When RhY in Pm-3m (in the RhIn lattice) is calculated with DFT-LDA (remark: doubtful), the density of states within about 0.2 eV of the Fermi energy is 0.390 states/eV per atom and the average vF is 4.262 10⁵ m/s.

When zinc-blende beryllium sulfide in F-43m (+1% biaxial strain parallel to (110)) is calculated with sX-LDA, the average volume per atom is 14.1 Å3/atom.

When CaNiSi2 in R-3m is calculated with GGA-PBEsol, the density of states within about 0.2 eV of the Fermi energy is 0.299 states/eV per atom, the average vF is 6.859 10⁵ m/s, the Voigt–Reuss–Hill shear modulus is 52.62 GPa, the Young's modulus E in the Hill approximation is 132.3 GPa, the C11 is 217.6 GPa and the C12 is 80.99 GPa.

When MgSnSe2 in R-3m is calculated with RPA@r²SCAN (remark: doubtful: it includes the strain energy of another functional's geometry), the heat of formation is -0.90 eV per atom.

When YScCu2 in Fm-3m is calculated with r²SCAN, the lowest Γ-point phonon frequency excluding acoustic modes (imaginary reported as negative) is 72.08 cm^-1.

We ran SG4 on ZrV2Ga4 in I4/mmm and found that its calculated band gap Eg is 0.00 eV.

When In2Te3 in R-3c is calculated with HSE, the density of states within about 0.2 eV of the Fermi energy is 0.094 states/eV per atom.

We ran GGA-PBEsol on PtZnAg2 in P-6m2 (on the lattice of PtAuAg2) and found that its calculated band gap Eg is 0.00 eV.